DFT results

Formula & System & Functional & Remark & ΔE_rxn (species adsorbed separately) [eV] \\
\hline
reaction NiH(tmeda)Cl* + H* → Ni(tmeda)Cl* + H2* on Al-terminated NiAl(100) & tmeda: tetramethylethylenediamine & r2SCAN+rVV10//rev-vdW-DF2 & this method puts whole depositions too far uphill & 1.34 \\
reaction Rh(acac)(cod)* + O* → Rh(cyclo[CCH2CH2CHCHCH2CH2CH])(acac)* + OH* on Rh(100) & acac: acetylacetonate, cod: 1,5-cyclooctadiene & optB88-vdW//rev-vdW-DF2 & this method puts whole depositions too far uphill & -0.62 \\
elementary step Al(C2H5)2Br* → Al(C2H5)Br* + C2H5* on the Al-terminated D0₂₃-ZrAl3(110) slab & - & r2SCAN+rVV10//rev-vdW-DF2 & this method puts whole depositions too far uphill & -0.02 \\